First-principles data

compound, symmetry, theory, calculated energy band gap [eV]
rhombohedral Mg3H4O, R-3m, hybrid DFT (HSE06), 4.74
monoclinic TiGeWO6, Cc, r²SCANh, 1.73
triclinic ordered Hf0.5Zr0.5O2, P-1, hybrid DFT (HSE06), 5.38
Ag2RhIrS4, P-3m1, hybrid DFT (HSE06), 1.76
rhombohedral NaMgScSe3, R3m, hybrid DFT (HSE06), 2.51
monoclinic CsAgSnTe3, C2/c, r²SCAN+rVV10, 0.30
monoclinic Si3As4O12, C2, hybrid DFT (HSE06), 4.89
orthorhombic RbHf6(CN2)2F21, Fmm2, r²SCANh, 4.63